DFT results

Calculations on PdAl2 (space group #225) with HSE06 yield an electronic density of states near the Fermi level (within about 0.4 eV) of 0.328 states/eV per atom.